Within PBEsol+D3(BJ), SrTe(10-10) surface [P6_3/mmc, #194] (15.9 Å film) is found to have an IP of 5.0 eV.